Calculated properties

compound; space group; functional; lowest optical phonon frequency at Γ (imaginary shown as negative) [cm⁻¹]
Mo2PtC; P-3m1; DFT (PBEsol); 92.45
La₂Rh₂Bi; No. 127; PET-OMAD-S (machine-learned potential); 31.66